formula & space group & system & method & remark & isotropic ¹⁸³W hyperfine coupling a [MHz] \\
\hline
monoclinic HfO$_2$ & - & Si$_{\mathrm{Hf}}$–W$_{\mathrm{Hf}}$ complex, charge 0, spin 1, about C1 symmetry, nucleus: W with 7 O at 2.03 to 2.36 Å, part of the defect and with the most spin & PBEsol on HSE06 geometries & transition-metal guests' couplings missed their lab check; much of the isotropic part may be the PAW potential's error; the PAW potential made test molecules' isotropic parts too large; the orbital term is left out, and may be large; the isotropic part lacks core polarization & -77.2 \\
HfZrO4 & Pc & W on Hf's site next to a vacancy of Hf, polar orthorhombic phase, Hf and Zr in alternate (001) planes, charge -1, spin 1/2, about C1 symmetry, nucleus: W with 7 O at 1.74 to 2.30 Å, part of the defect, 3.67 Å from the atom with the most spin & HSE & transition-metal guests' couplings missed their lab check; this charge is never the stable one; the PAW potential made test molecules' isotropic parts too large; the isotropic part lacks core polarization; in a test radical the isotropic part was over 25% off the all-electron value & 0.06 \\